When a Si dangling bond (backed by three N) with P in place of the Si near the interface of SiO2 on Si3N4 (model 2) (2.3 Å into the amorphous Si3N4 from interface 1) is calculated with HSE06 (remark: one site in one model; this method missed its lab check), the P-31 Fermi contact hyperfine constant A_iso of the most spin-polarized atom, charge state +1 is 2331.2 MHz.